First-principles data

Formula, Space group, Case, Method, Result
VPd₃, "Pm3̄m, #221", "(111) surface plane, 11.1 Å film", LDA, work function 5.15 eV
SnZrO₃, "R3̄, #148", "two-dimensional crystal, 1 layer", rVV10, E_vac − E_VBM 5.61 eV